compound	symmetry	case	theory	remark	energy of NH3's fragments side by side in RPBE [eV]
Ba2Nb5O9	P4/mmm	(001) surface	RPBE	on the BaO side of (001), N next to Ba, H to O	0.09
Li3Ca2	Fdd2	(111) surface	RPBE	on the Li2Ca side of (111), next to Ca and Li	-1.57